DFT results

Calculations on BaAs2 (space group P21/c) with r2SCAN+rVV10 yield a formation energy of -0.99 eV/atom.
Calculations on ilmenite-type CuVO3 (space group R-3, rhombohedral) with r2SCAN meta-GGA yield a mean Bader charge (Cu) of 1.05 e, a mean Bader charge (V) of 2.22 e and a mean Bader charge (O) of -1.09 e.
With r2SCAN meta-GGA, we obtain for WCo2Ni (space group I4/mmm) a plasma frequency of 3.87 eV, a rms Fermi velocity of 3.22 ×10⁵ m/s, a resistivity times mean free path of 11.9 ×10⁻¹⁶ Ω m², a lowest plasma frequency of 3.60 eV, a highest plasma frequency of 4.35 eV and a resistivity times mean free path along best axis of 8.43 ×10⁻¹⁶ Ω m².
With r2SCAN meta-GGA, we obtain for Pb2FePaO8 (space group Cmmm) a net magnetic moment of 0.00 μB/atom.